Calculated properties

B3LYP gives monoclinic BiAs$_{2}$InSe$_{2}$Te$_{4}$ (Pm) (remark: doubtful) a calculated band gap of 0.91 eV.
PBEsol gives rhombohedral Ba$_{6}$Zn$_{5}$O$_{15}$ (barium zinc oxide) (R32) (remark: doubtful: a missing or small moment may come from starting with too little spin, or none) a calculated band gap of 0.00 eV.
HSE06 gives orthorhombic Ga$_{4}$PAsSb$_{2}$ (Amm2) (under 1 GPa) a calculated band gap of 0.77 eV.
HSE06 gives TiNb3CN3 (P3m1) (+0.8% biaxial strain in the (0001) plane) a calculated band gap of 0.00 eV.